{"formula": "Ru at the Σ3 (112)[1-10] symmetric tilt grain boundary in fcc Ir", "case": "substituting on the most compressed Ir site, one solute atom per 0.72 nm²", "xc": "DFT-r2SCAN", "remark": "this method missed its lab check", "segregation energy from a substitutional site in bulk Ir (negative if bound) [eV]": 0.02}